Simulation summary

Compound  Space group  Method  Average of the 10 shortest interatomic distances from the Hf site [angstrom]
monoclinic Hf$_3$Si$_5$Ge  C2, #5  r2SCAN meta-GGA  2.807